Relaxed structures from a DFT study of the aqueous cleavage of the Si-Sb bond of Si(OH)3-SbH2 (a cluster model of antimony-doped silicon) by HF; 3 further explicit waters

They can include metastable forms and fragments. Learned potentials proposed many of the starting structures.

The reactants' complex (1 F, 12 H, 6 O, 1 Sb and 1 Si atoms, singlet), relaxed in B3LYP-D4 in a continuum of water:
21
pbc="F F F"
O 0.293 1.705 1.02
Si -0.988 1.171 0.169
O -0.443 0.82 -1.36
O -1.543 -0.293 0.737
Sb -2.768 3.044 0.155
F 2.14 0.087 1.896
O -0.169 -2.668 0.371
O 2.242 -1.57 0.235
O 2.065 -0.15 -2.002
H 0.994 1.081 1.357
H -1.082 0.493 -2.013
H -2.057 -0.299 1.56
H -3.853 2.002 -0.678
H -3.352 2.503 1.679
H 1.357 -2.044 0.26
H -0.725 -1.861 0.475
H -0.462 -3.074 -0.459
H 2.247 -1.066 -0.633
H 2.205 -0.735 1.097
H 2.702 0.579 -2.046
H 1.195 0.276 -1.821

The products' complex (1 F, 12 H, 6 O, 1 Sb and 1 Si atoms, singlet), relaxed in B3LYP-D4 in a continuum of water:
21
pbc="F F F"
O 0.338 -2.342 1.646
Si -0.681 -1.815 0.505
O 0.007 -1.775 -0.96
O -1.372 -0.416 0.944
Sb 0.937 2.292 0.185
F -1.828 -2.956 0.483
O -0.685 0.142 -2.678
O -2.479 1.258 -0.882
O 2.601 -0.95 2.022
H 1.188 -1.843 1.79
H -0.236 -1.063 -1.618
H -1.81 0.175 0.281
H 1.75 0.876 -0.345
H 2.42 3.164 0.257
H 1.096 1.817 1.83
H 0.052 0.766 -2.774
H -1.354 0.625 -2.143
H -2.264 2.176 -0.649
H -3.438 1.24 -1.028
H 3.327 -1.305 1.485
H 2.432 -0.067 1.65

An intermediate (1 F, 12 H, 6 O, 1 Sb and 1 Si atoms, singlet), relaxed in B3LYP-D4 in a continuum of water:
21
pbc="F F F"
O -1.297 0.9 -0.481
Si 0.258 1.426 -0.12
O 1.51 0.522 -0.778
O 0.292 0.098 1.299
Sb 0.762 3.255 1.659
F 0.286 2.576 -1.387
O -2.169 -1.705 -0.814
O 2.162 -2.169 -0.897
O -0.018 -2.377 0.738
H -1.721 1.415 -1.185
H -1.924 -0.758 -0.691
H -0.296 0.303 2.045
H -0.248 2.538 2.851
H -0.527 4.238 1.091
H 1.968 -1.202 -0.898
H -3.031 -1.803 -0.38
H 1.861 0.905 -1.597
H 0.737 -2.497 0.112
H 2.051 -2.449 -1.818
H 0.166 -0.908 1.083
H -0.823 -2.31 0.168

An intermediate (1 F, 12 H, 6 O, 1 Sb and 1 Si atoms, singlet), relaxed in B3LYP-D4 in a continuum of water:
21
pbc="F F F"
O 0.519 1.54 -0.45
Si 0.922 -0.011 -1.01
O 1.309 -1.159 0.174
O -0.779 -0.548 -0.883
Sb 1.055 -0.62 -3.552
F 2.61 0.451 -1.113
O -0.073 -1.79 2.429
O -1.239 2.069 1.561
O -1.943 -0.406 1.305
H 1.281 2.139 -0.421
H 2.255 -1.169 0.381
H -1.342 -0.208 -1.594
H -0.573 -0.181 -3.894
H 1.617 0.941 -4
H -0.742 2.288 2.364
H 0.487 -1.651 1.622
H -0.235 -2.745 2.475
H -0.557 1.958 0.848
H -1.753 0.563 1.553
H -1.321 -0.976 1.875
H -1.496 -0.485 0.331

An intermediate (1 F, 12 H, 6 O, 1 Sb and 1 Si atoms, singlet), relaxed in B3LYP-D4 in a continuum of water:
21
pbc="F F F"
O -0.92 0.072 2.022
Si -0.682 1.477 1.266
O 0.814 1.751 0.721
O -1.67 1.729 -0.015
Sb 3.396 -0.93 0.387
F -1.008 2.599 2.37
O -1.164 -2.152 0.498
O 0.49 -1.291 -1.365
O -0.491 0.841 -2.361
H -1.02 -0.764 1.5
H 1.489 1.036 0.732
H -2.633 1.666 0.089
H 3.008 0.235 1.608
H 4.17 0.301 -0.549
H 1.361 -1.07 -0.843
H -2.072 -2.331 0.2
H -0.858 -2.977 0.912
H -0.168 -1.642 -0.684
H 0.102 -0.423 -1.777
H -1.118 0.641 -3.075
H -1.027 1.233 -1.635
